Simulation summary

We ran DFT-r2SCAN on P incorporated on the S sublattice (P(S)) (site 5 of 6) in Zn2CdMg3S6 (R3m) (1 in 18) and found that its substitution energy is 2.62 eV.
When N incorporated on the C sublattice (N(C)) in Ti2CO (I41/amd) (1 in 8) is calculated with PET-OMAD-S (machine-learned potential), the substitution energy is -1.65 eV.
We ran DFT-r2SCAN on Se substituting for Te in SbGaS2Te (Cc) (1 in 6) (remark: doubtful: it includes the strain energy of another functional's geometry) and found that its substitution energy is -0.41 eV.
When Hg incorporated on the Al sublattice (Hg(Al)) in Al2LaBaGe2 (P-3m1) (1 in 8) is calculated with PET-OMat-S (machine-learned potential), the substitution energy is 0.21 eV.
We ran DFT-HSE06 on I incorporated on the Te sublattice (I(Te)) (site 1 of 4) in MoTiTe4 (P-3m1) (1 in 24) (remark: doubtful: it includes the strain energy of another functional's geometry) and found that its substitution energy is -0.13 eV.
We ran mBEEF on P incorporated on the S sublattice (P(S)) (3-fold site) in Al5S8 (F-43m) (1 in 32) (remark: doubtful: it includes the strain energy of another functional's geometry) and found that its substitution energy is -0.43 eV.
We ran DFT-PBEsol on Cl substituting for P in TaP (I41md) (1 in 18) (remark: doubtful) and found that its substitution energy is 2.06 eV.
We ran PET-OMat-S (machine-learned potential) on Br incorporated on the Cl sublattice (Br(Cl)) in TiTl2FCl4 (P4/mmm) (1 in 16) and found that its substitution energy is 0.50 eV.
When Pb incorporated on the In sublattice (Pb(In)) (next to 1 As and 3 Sb) in ordered In0.6Ga0.4As0.2Sb0.8 (P1) (1 in 9) is calculated with DFT-HSE06 (remark: doubtful: it includes the strain energy of another functional's geometry), the substitution energy is 1.31 eV.
When Zn incorporated on the Ga sublattice (Zn(Ga)) in ordered In0.5Ga0.5AlO3 (R3m) (1 in 4) is calculated with r2SCAN+rVV10, the substitution energy is 3.04 eV.
We ran HSE06+D3(BJ) on Cl incorporated on the Se sublattice (Cl(Se)) (next to 3 W) in WTaS2Se2 (R3m) (1 in 8) and found that its substitution energy is 0.53 eV.
We ran DFT-PBEsol on Zr incorporated on the Ti sublattice (Zr(Ti)) in Nb2TiC2 (C2/c) (1 in 6) and found that its substitution energy is 0.27 eV.